First-principles data

Formula & Space group & System & Functional & Remark & Result \\
\hline
Pb6SnS7 & R-3 & Cl substituting for S (next to 6 Pb), 1 in 28 & hybrid DFT (HSE06) & - & theoretical energy gap between occupied and unoccupied states 0.000 eV \\
Cs2Cd2OSe2 & C2/m & P substituting for Se, 1 in 8 & LC-ωPBE & - & theoretical energy gap between occupied and unoccupied states 5.835 eV; net magnetic moment of the simulation cell (spin only) 1 μ_B; maximum spin magnetic moment on a single atom 0.511 μ_B \\
stannite Cu2CdGeSe4 & I-42m & S substituting for Se, 1 in 16 & BEEF-vdW & - & theoretical energy gap between occupied and unoccupied states 0.000 eV \\
In$_4$Al$_2$P$_3$As$_3$ & Pmm2 & point defect Sn$_{P}$ (site 2 of 3), 1 in 6 & DFT-PBEsol & - & theoretical energy gap between occupied and unoccupied states 0.000 eV \\
Hg7STe6 & I-4m2 & neutral Hg vacancy (site 1 of 4), 28-atom cell & DFT (r2SCAN) & doubtful: the moment doesn't fit the electron count, so bands are partly filled on this k-mesh & theoretical energy gap between occupied and unoccupied states 0.000 eV \\
Sc$_2$ZnVO$_6$ & P1 & point defect v$_{O}^{×}$ (site 5 of 6), 30-atom cell & HISS & - & theoretical energy gap between occupied and unoccupied states 2.833 eV; net magnetic moment of the simulation cell (spin only) 5 μ_B; maximum spin magnetic moment on a single atom 1.610 μ_B \\
In$_4$Ga$_3$Sb$_7$ & I$\bar{4}$m2 & - & SCAN+rVV10 & - & theoretical energy gap between occupied and unoccupied states 0.000 eV \\
SnGeSeTe & Cm & Sb substituting for Se, 1 in 9 & hybrid DFT (HSE06) & - & theoretical energy gap between occupied and unoccupied states 0.000 eV \\
RuCd2C6N6 & P-31m & Se substituting for N, 1 in 18 & GW (G0W0 from r2SCAN) & - & theoretical energy gap between occupied and unoccupied states 1.934 eV \\
beta-silicon nitride & - & point defect Pt$_{Si}$, 1 in 18 & HISS & - & theoretical energy gap between occupied and unoccupied states 2.252 eV \\
Zn2VO4 & Imma & Al substituting for Zn (6-fold site), 1 in 8 & hybrid DFT (HSE06) & - & theoretical energy gap between occupied and unoccupied states 0.000 eV; net magnetic moment of the simulation cell (spin only) 5 μ_B; maximum spin magnetic moment on a single atom 1.064 μ_B \\
Au$_4$Hf$_2$ZrSn$_4$ & I$\bar{4}$2m & point defect Au$_{i}^{×}$, 33-atom cell & hybrid DFT (HSE06) & - & theoretical energy gap between occupied and unoccupied states 0.000 eV \\
Cd$_2$SSe & P$\bar{1}$ & - & vdW-DF3-opt2 & - & theoretical energy gap between occupied and unoccupied states 0.021 eV \\
Ag$_3$VTe$_4$ & Pmn2$_1$ & point defect Br$_{Te}$ (site 3 of 3), 1 in 16 & DFT (r2SCAN) & - & theoretical energy gap between occupied and unoccupied states 0.000 eV \\
In7GaTe2Se6 & Pm & - & PBEsol+D3(BJ) & - & theoretical energy gap between occupied and unoccupied states 0.199 eV \\
Ga$_6$Al$_2$AsSb$_7$ & P3m1 & point defect Ga$_{Al}^{×}$ (site 1 of 2), 48-atom cell & SG4 & - & theoretical energy gap between occupied and unoccupied states 0.000 eV \\